La5InSe4 [I4/m] by r²SCAN -> length of lattice vector a 9.841 Å, cell length c 6.198 Å, crystallographic density D$_{x}$ 6.225 g/cm^3, average nearest-neighbor distance 3.077 Å, shortest interatomic contact 3.072 Å
Mg4NbRh5 [P4/mmm], (101) surface, 12.2 Å film by LDA -> work function Φ 3.7 eV
In$_{2}$Sc$_{3}$Se$_{6}$ [C2/m] by PBEsol -> ΔE$_{f}$ -1.3 eV/atom
Ir [C2/m], neutral N interstitial, 27-atom cell by HSE06 -> electronic DOS in a window of about ±0.4 eV centered on the Fermi energy 0.749 states/eV per atom
Al$_{2}$Ru [I4/mmm], Bi-for-Al substitution, 1 in 18 by AM05 (remark: doubtful: the moment doesn't fit the electron count, so bands are partly filled on this k-mesh) -> R(589 nm) 45.55 %, refractive index n (λ = 589 nm) 4.887, imaginary refractive index (589 nm) 1.116, refractive index n (λ = 193 nm) 1.890, imaginary refractive index (193 nm) 3.020
Si$_{4}$GeSn$_{3}$ [P3m1], neutral Ge-on-Si antisite defect (site 2 of 4), 32-atom cell by MVS -> electronic DOS in a window of about ±0.4 eV centered on the Fermi energy 0.037 states/eV per atom
ZrY$_{2}$As$_{3}$(1 1 0) slab [I4/mmm], 5.6 Å film by HSEsol -> calculated band gap 0.0 eV
Ir$_{2}$Si [Fm$\bar{3}$m], Pb-for-Si substitution, 1 in 8 by r2SCAN+SOC -> electronic DOS in a window of about ±0.4 eV centered on the Fermi energy 0.769 states/eV per atom